Relaxed structures from a DFT study of interstitial H near the interface of amorphous Al2O3 on ZnO(11-20)

They can include metastable forms and reference structures, such as a clean host or a free molecule. Learned potentials proposed many of the starting structures, and made any amorphous part.

A periodic cell (Al100HO278Zn128, charge -1), relaxed in HSE06:
507
Lattice="11.2082 10.4233 0 -11.2082 10.4233 0 0 0 24.4161" pbc="T T T"
Zn -3.716 13.19 0.217
Zn 7.49 13.218 0.221
O -1.411 1.742 0.549
Zn 3.859 5.205 0.536
O -7.281 7.212 0.487
O 3.953 7.21 0.469
Zn 9.568 10.223 0.539
O -3.65 10.088 0.556
O 7.562 10.068 0.571
Zn -1.651 10.261 0.567
O -1.514 12.217 0.551
Zn 3.821 15.635 0.595
Zn 1.858 2.68 0.721
O -3.627 4.684 0.713
O 1.875 4.677 0.663
Zn 1.993 7.943 0.711
Zn 7.615 7.927 0.729
O -3.658 15.069 0.721
O 1.856 15.082 0.7
Zn 1.957 18.368 0.702
O -1.715 7.335 0.819
Zn -3.571 7.959 0.765
O -9.209 9.844 0.79
O 2.012 9.844 0.808
O -7.428 12.57 0.789
Zn 1.863 13.092 0.763
Zn -1.884 15.694 0.847
O -1.743 17.735 0.75
Zn -1.854 5.303 0.932
Zn 3.752 10.542 0.928
Zn -7.474 10.556 0.899
O 3.785 12.559 0.864
Zn -0.839 2.54 2.241
O 4.722 4.685 2.239
Zn -6.384 7.844 2.231
Zn 4.828 7.839 2.226
O -4.497 12.528 2.194
O 6.734 12.54 2.198
Zn -0.862 12.977 2.238
O 1.072 2.004 2.338
Zn -4.562 5.248 2.264
O 6.689 7.243 2.315
O -4.518 7.251 2.329
O -6.344 9.837 2.306
O -0.823 9.814 2.331
O 4.879 9.833 2.337
O 10.381 9.787 2.316
Zn -10.178 10.429 2.327
Zn 1.042 10.426 2.347
Zn -4.479 10.573 2.278
Zn 6.741 10.577 2.283
O -0.808 14.979 2.326
O 4.735 15.112 2.272
Zn -4.57 15.662 2.263
O -0.782 4.545 2.363
Zn 1.062 5.257 2.398
O 1.134 7.214 2.399
Zn -0.721 7.857 2.421
O 1.045 12.422 2.36
Zn -6.338 13.135 2.359
Zn 4.89 13.14 2.405
Zn 1.034 15.677 2.422
O 1.115 17.631 2.39
Zn -0.751 18.249 2.364
O -1.714 1.972 3.915
O -3.613 4.614 3.926
Zn 3.879 5.242 3.926
O -7.29 7.224 3.894
O 3.924 7.225 3.892
Zn 7.624 7.819 3.941
O -3.593 9.808 3.885
O 7.615 9.81 3.893
Zn -7.302 10.418 3.944
Zn 9.49 10.409 3.944
O -7.297 12.409 3.925
O -1.728 12.403 3.914
Zn -3.596 13.056 3.85
Zn 7.63 13.058 3.865
O -3.621 15.033 3.92
Zn 2.03 2.589 3.956
O 2.022 4.576 3.966
Zn -1.73 5.181 3.992
O -1.706 7.168 3.993
Zn -3.58 7.818 3.958
Zn 2.05 7.841 4.01
O -9.182 9.82 3.965
O 2.033 9.818 3.986
Zn -1.723 10.421 3.962
Zn 3.913 10.415 3.97
O 3.915 12.407 3.957
Zn 2.03 13.006 3.967
O 2.022 14.993 3.973
Zn -1.741 15.601 3.967
Zn 3.877 15.666 3.953
O -1.713 17.588 3.964
Zn 2.041 18.268 3.989
Zn -0.772 2.555 5.549
O 4.818 4.569 5.537
O -6.365 9.765 5.548
Zn -4.491 10.392 5.54
Zn 6.719 10.395 5.547
O -4.493 12.377 5.51
O 6.727 12.383 5.524
Zn -0.772 12.978 5.538
O 1.105 1.949 5.583
O -0.772 4.539 5.592
Zn -4.508 5.183 5.567
Zn 1.098 5.17 5.606
O -4.491 7.166 5.594
O 1.121 7.156 5.626
O 6.716 7.171 5.581
Zn -6.364 7.784 5.555
Zn -0.76 7.769 5.613
Zn 4.845 7.788 5.554
O -0.773 9.754 5.576
O 4.846 9.769 5.578
O 10.43 9.754 5.567
Zn -10.116 10.388 5.591
Zn 1.099 10.38 5.617
O 1.106 12.366 5.591
Zn -6.363 13.005 5.554
Zn 4.854 13.002 5.583
O -0.768 14.962 5.568
O 4.821 14.99 5.561
Zn -4.511 15.611 5.557
Zn 1.102 15.587 5.617
O 1.118 17.573 5.604
Zn -0.763 18.19 5.58
O -3.551 9.717 7.146
Zn -3.548 12.947 7.142
O -3.555 14.932 7.147
O -1.674 1.897 7.187
Zn 2.043 2.538 7.217
O -3.566 4.51 7.17
O 2.036 4.522 7.217
Zn -1.687 5.118 7.241
Zn 3.907 5.147 7.19
O -7.275 7.122 7.192
O -1.674 7.104 7.238
O 3.932 7.131 7.189
Zn -3.547 7.738 7.229
Zn 7.662 7.743 7.213
O -9.173 9.724 7.196
O 2.044 9.722 7.224
O 7.652 9.725 7.157
Zn -1.677 10.325 7.24
Zn 3.916 10.349 7.214
Zn 9.525 10.333 7.229
Zn -7.301 10.355 7.173
O -7.29 12.341 7.165
O -1.677 12.312 7.17
O 3.934 12.337 7.199
Zn 2.055 12.946 7.215
Zn 7.663 12.948 7.167
O 2.048 14.93 7.226
Zn -1.678 15.539 7.22
Zn 3.916 15.562 7.22
O -1.676 17.525 7.207
Zn 2.054 18.165 7.234
Zn 2.051 7.738 7.272
Zn -0.735 2.47 8.823
Zn -4.483 5.103 8.803
Zn -6.325 7.71 8.823
Zn 4.879 7.717 8.82
O -6.352 9.686 8.763
O 4.861 9.699 8.82
Zn -10.102 10.319 8.836
Zn -4.475 10.298 8.787
Zn 6.741 10.304 8.805
O -4.466 12.284 8.769
O 6.758 12.292 8.808
Zn -6.331 12.93 8.783
Zn -0.722 12.877 8.789
Zn 4.89 12.921 8.819
O -6.354 14.913 8.797
O -0.722 14.861 8.82
O 4.847 14.908 8.847
Zn -4.48 15.531 8.773
Zn -0.724 18.107 8.824
O -0.755 20.087 8.846
O 1.147 1.881 8.855
O -0.752 4.456 8.853
Zn 1.123 5.089 8.878
O -4.45 7.084 8.881
O 1.161 7.079 8.924
O 6.756 7.089 8.86
Zn -0.723 7.675 8.863
O -0.742 9.656 8.857
Zn 1.131 10.282 8.885
O 1.159 12.279 8.851
Zn 1.146 15.495 8.891
O 1.154 17.483 8.869
O -3.513 14.835 10.321
O -1.642 1.767 10.435
O -3.552 4.425 10.381
Zn 3.927 5.062 10.443
O -9.165 9.637 10.406
O -3.529 9.625 10.359
O 7.689 9.625 10.375
Zn -7.313 10.29 10.373
O -1.642 12.168 10.39
O -7.231 12.276 10.396
O 4.006 12.275 10.449
Zn -3.497 12.855 10.373
Zn 7.71 12.865 10.429
O -1.641 17.395 10.433
Zn 2.103 2.477 10.495
O 2.052 4.466 10.482
Zn -1.662 4.983 10.529
O -7.202 7.039 10.463
O -1.639 6.986 10.488
O 4.017 7.046 10.454
Zn -3.507 7.662 10.524
Zn 7.703 7.655 10.501
O 2.071 9.622 10.469
Zn 3.932 10.271 10.467
Zn 2.129 12.872 10.454
O 2.069 14.863 10.522
Zn -1.637 15.399 10.484
Zn 3.941 15.482 10.507
Zn 2.134 18.097 10.463
Zn 2.133 7.639 10.575
Zn -1.645 10.168 10.558
Zn 9.573 10.19 10.562
O -6.292 9.622 11.924
O 4.955 9.617 12.049
Zn -0.637 12.669 11.972
O -6.237 14.802 12.049
Zn -4.359 15.424 12.011
Zn -0.689 17.995 12.019
O 1.249 1.698 12.128
Zn -0.639 2.261 12.051
O -0.698 4.252 12.119
Zn -4.402 5.027 12.071
Zn -0.653 7.549 12.075
Zn -6.293 7.628 12.135
Zn 4.941 7.603 12.131
Zn -4.425 10.189 12.064
Zn 6.831 10.174 12.083
O 1.256 12.11 12.098
O -4.395 12.218 12.067
O 6.795 12.21 12.128
Zn -6.326 12.791 12.085
Zn 4.892 12.838 12.139
O -0.647 14.651 12.069
O -0.703 9.516 12.208
Zn -10.033 10.14 12.17
Zn 1.203 10.076 12.237
O 4.907 14.864 12.189
O 1.238 17.452 12.181
O -0.701 19.935 12.194
Zn 1.158 5 12.267
O -4.384 6.998 12.31
O 1.26 7.024 12.319
O 6.861 6.962 12.269
Zn 1.187 15.415 12.274
O -3.17 9.236 13.148
O -3.181 4.103 13.201
O 8.039 9.168 13.181
O -8.562 9.277 13.211
O -3.12 14.524 13.15
O 2.514 4.001 13.263
O 3.765 6.578 13.336
O 2.664 9.248 13.307
O -7.538 11.893 13.345
O -1.897 11.936 13.409
O 3.683 11.891 13.37
O 9.27 11.914 13.446
O -1.733 16.895 13.406
O 3.726 17.115 13.443
Al 4.03 4.845 13.52
O -1.818 6.48 13.455
Al -7.083 10.204 13.493
Al 7.748 12.847 13.535
Al -3.449 12.855 13.475
O 2.516 14.468 13.465
Al 4.125 10.193 13.608
Al 2.144 12.705 13.581
Al 2.222 18.059 13.582
Al 2.142 2.311 13.681
Al -1.516 4.669 13.737
Al 7.96 7.477 13.683
Al -3.281 7.564 13.695
Al -1.446 15.103 13.665
Al 4.023 15.376 13.728
Al 2.348 7.593 13.828
Al -1.73 9.929 13.948
Al 9.436 9.873 14.038
O 0.588 2.714 14.447
O 0.124 5.315 14.446
O -5.685 10.004 14.449
O 0.285 15.772 14.355
O 0.727 13.104 14.521
O -0.187 10.578 14.591
O 10.985 10.567 14.616
O 5.411 9.993 14.711
O -4.512 12.49 14.824
Al -0.855 1.837 14.93
Al -0.457 6.926 14.943
O -1.579 8.361 14.941
Al -0.779 12.27 14.876
O 6.732 12.514 14.93
O -6.38 14.534 14.879
Al -0.371 17.336 14.947
O 1.103 18.38 14.939
O 0.985 7.973 14.96
O 4.986 14.659 15.004
O -1.526 18.724 15.005
O -1.599 13.998 15.089
O -1.728 3.538 15.17
O 7.427 7.103 15.29
O -3.874 7.339 15.346
H 3.398 7.709 15.412
Al -4.487 10.77 15.395
Al 1.402 14.651 15.36
Al 1.101 4.155 15.479
O -2.729 10.541 15.5
O 8.416 10.461 15.528
Al 6.679 10.792 15.538
O 2.476 5.327 15.74
Al 0.8 9.642 15.708
Al 0.785 20.046 15.698
O 2.582 2.783 15.84
O -8.954 10.498 15.756
O 2.227 10.58 15.798
O 2.795 15.902 15.755
O 2.721 13.321 16.038
Al -5.08 13.702 16.025
Al 6.323 13.813 16.09
Al 3.692 4.148 16.278
O -4.22 5.002 16.338
O -6.336 7.84 16.312
O -4.349 15.265 16.267
Al -2.453 7.696 16.402
Al 3.872 14.602 16.449
Al -5.074 6.567 16.489
Al -2.432 17.923 16.501
O -1.104 6.541 16.568
Al 6.264 6.491 16.587
O -0.953 16.892 16.571
O -1.087 1.651 16.678
Al 3.067 6.775 16.735
O -0.988 12.154 16.651
Al -8.416 11.725 16.837
Al -1.12 13.899 16.799
Al 2.78 11.764 16.906
O 0.476 14.678 16.925
Al -1.519 3.344 16.969
Al 3.41 17.247 16.993
O 0.248 4.101 17.063
Al 9.33 10.47 17.127
O -4.968 10.59 17.069
Al -1.819 10.579 17.097
O 4.553 5.72 17.207
O 6.071 8.139 17.162
O -0.207 9.658 17.234
O 6.282 10.879 17.227
O -0.189 20.064 17.227
O -3.868 13.151 17.322
O -6.451 13.559 17.291
O 7.713 13.368 17.382
O 5.032 13.583 17.401
O 4.659 16.035 17.496
O -2.608 8.908 17.647
Al -6.266 9.239 17.604
O 1.501 6.828 17.695
O 8.654 8.826 17.682
O 1.71 17.282 17.706
Al 5.017 9.378 17.757
O 3.653 8.1 17.949
O -7.361 10.613 17.851
O 3.862 10.708 17.933
Al -3.63 14.987 17.854
Al 0.173 16.329 17.939
O -3.545 16.899 17.879
Al -3.626 4.886 17.999
Al -0.054 5.875 17.979
O -3.934 6.776 17.952
O -1.901 14.761 18.113
Al -4.197 11.725 18.239
O -1.88 4.673 18.266
Al 7.112 11.958 18.323
O -7.399 8.036 18.4
O -9.251 12.003 18.408
O 1.934 12.014 18.481
O 2.751 4.261 18.611
Al 4.561 4.381 18.728
Al 7.296 8.157 18.668
O -2.562 11.179 18.652
O 8.653 11.192 18.691
O 2.86 14.62 18.784
Al 1.249 3.174 18.9
Al -3.664 8.261 18.903
Al -0.134 9.043 18.894
Al 4.678 14.771 18.887
Al -0.158 19.454 18.878
Al 2.335 7.716 18.983
O -0.687 7.349 19.106
O -5.132 9.223 19.138
Al 1.31 13.582 19.07
O -4.852 14.742 19.143
O -0.568 17.736 19.08
Al 2.319 18.125 19.136
Al -8.463 10.617 19.224
O -0.391 2.498 19.334
O -9.631 9.273 19.345
O 1.603 9.278 19.34
O 5.994 9.303 19.308
Al 2.749 10.657 19.293
O 6.477 14.814 19.283
O 0.407 15.22 19.391
O 0.437 4.863 19.492
O -0.333 12.862 19.466
Al -1.224 14.406 19.748
Al -1.189 4.046 19.846
O -4.965 11.997 19.899
O 6.297 12.14 19.992
Al -1.55 11.737 20.096
Al 9.691 11.751 20.08
O -0.848 9.991 20.21
O 10.377 9.999 20.201
O -2.587 13.248 20.308
O -2.521 2.87 20.361
O 2.302 6.756 20.384
O 7.974 7.765 20.352
Al -5.533 10.367 20.447
Al -4.253 13.668 20.435
O 4.205 4.71 20.541
Al 2.315 4.886 20.457
O -3.128 7.809 20.509
Al 5.712 10.494 20.529
O 2.262 17.084 20.462
O -7.333 10.387 20.643
Al 7.045 13.738 20.58
Al 2.474 15.259 20.612
Al -1.555 17.445 20.563
O 1.832 3.085 20.695
Al -1.477 7.04 20.676
O 3.882 10.481 20.711
O 4.319 15.076 20.695
O 1.865 13.523 20.821
O -1.798 15.701 20.83
O -1.744 5.313 20.97
O -0.168 7.695 21.724
O -0.216 18.021 21.691
O -4.612 9.724 21.82
O -4.376 14.869 21.754
O -4.295 4.492 21.903
Al 5.208 5.131 21.924
O 6.655 9.797 21.856
Al -0.324 20.442 21.934
O -1.065 1.25 21.954
Al 1.63 7.152 22.031
Al 7.051 7.856 21.986
Al -0.333 9.998 21.955
O -9.833 10.69 21.981
O 1.365 10.685 22.009
O -1.114 11.64 21.984
Al 1.676 2.087 22.077
O -5.794 6.891 22.126
O 5.392 6.896 22.057
Al -4.148 7.844 22.107
Al 5.28 15.551 22.079
Al 1.586 17.529 22.081
O 1.817 5.335 22.208
Al 1.645 12.49 22.167
Al -8.104 10.178 22.319
O 1.899 15.719 22.32
Al 3.111 10.193 22.366
Al -2.616 15.418 22.415
O -8.317 8.335 22.505
O 2.919 8.355 22.504
Al -2.552 5.026 22.568
O -7.92 12.07 22.677
O -2.749 17.283 22.658
O -2.727 6.891 22.782
O 3.251 12.071 22.79
O -2.462 13.8 23.093
O -2.404 3.365 23.155
Al -1.057 2.333 23.348
Al 4.567 7.971 23.349
Al -1.12 12.771 23.338
O 0.697 2.901 23.381
Al -6.673 7.978 23.374
O -0.992 9.269 23.444
O 0.644 13.312 23.431
O -6.627 14.655 23.373
Al -0.98 17.801 23.449
O -1.002 19.675 23.387
Al -0.937 7.416 23.534
O -6.722 9.864 23.544
O 4.621 14.643 23.484
O -0.913 15.784 23.509
Al 0.872 5.108 23.648
O -0.894 5.391 23.58
O 4.51 9.865 23.572
Al -4.873 10.214 23.586
Al 6.36 10.207 23.602
O -5.106 12.045 23.625
Al -6.665 12.886 23.609
O 6.376 8.278 23.724
O 6.108 12.054 23.658
Al 4.542 12.875 23.687
Al 0.844 15.495 23.68
O 0.914 7.017 23.834
O -4.855 8.301 23.784
O 0.872 17.421 23.842
